H at an interstitial site in amorphous In-Ga oxide (In:Ga = 2:1 at. ratio), structure 3, 180 atoms per cell | DD-PBE0 + transition-state theory with r2SCAN prefactors (remark: a learned potential made the glass; the activation energy is too high, to judge by measurements) | log₁₀(D / cm² s⁻¹) in charge state +1 at 100 °C: -18.8 | log₁₀(D / cm² s⁻¹) in charge state +1 at 200 °C: -15.1 | log₁₀(D / cm² s⁻¹) in charge state +1 at 300 °C: -12.7 | log₁₀(D / cm² s⁻¹) in charge state +1 at 400 °C: -11.0
H_i in a-In-Ga-Zn-O (In:Ga:Zn = 1:1:2), structure 1, 162 atoms per cell | HISS + transition-state theory with r2SCAN prefactors (remark: a learned potential made the glass; the activation energy is too high, to judge by measurements) | log₁₀(D / cm² s⁻¹) in charge state +1 at 100 °C: -19.6 | log₁₀(D / cm² s⁻¹) in charge state +1 at 200 °C: -15.2
H_i in a-In-Ga-Mg-O (In:Ga:Mg = 1:1:1), averaged over samples | HISS + transition-state theory with r2SCAN prefactors (remark: a learned potential made the glass; the activation energy is too high, to judge by measurements on In-Ga-Zn oxides) | log10 D_eff [cm²/s] (T = 100 °C, E_F = CBM, trapping at q = -1): -23.7 | log10 D_eff [cm²/s] (T = 200 °C, E_F = CBM, trapping at q = -1): -18.8 | log10 D_eff [cm²/s] (T = 300 °C, E_F = CBM, trapping at q = -1): -15.6 | log10 D_eff [cm²/s] (T = 400 °C, E_F = CBM, trapping at q = -1): -13.3
H_i in a-In-Sn-Zn-O (In:Sn:Zn = 4:1:1), structure 1, 150 atoms per cell | HSE06 (relaxed in HSE06) + transition-state theory with r2SCAN prefactors (remark: a learned potential made the glass; the activation energy is too high, to judge by measurements on In-Ga-Zn oxides) | log₁₀(D / cm² s⁻¹) in charge state +1 at 100 °C: -16.0 | log₁₀(D / cm² s⁻¹) in charge state +1 at 200 °C: -12.8 | log₁₀(D / cm² s⁻¹) in charge state +1 at 300 °C: -10.8 | log₁₀(D / cm² s⁻¹) in charge state +1 at 400 °C: -9.3